orthorhombic Ta4Co3Ir3Al6 (Fmm2, no. 42), Fmm2 order with 50% unlike pairs by PET-OMat-S (machine-learned potential) => formation energy -0.36 eV/atom
EuLiP (P63/mmc) by SCAN+rVV10 => volume 19.9 Å³/atom